Simulation summary

hexagonal CdV₄GaC₂ [P6̄m2] by GGA-PBEsol => E_form -0.49 eV/atom
rhombohedral Sr₂FeAgO₆ [R3̄] by rev-vdW-DF2 (remark: doubtful: it includes the strain energy of another functional's geometry) => E_form -1.77 eV/atom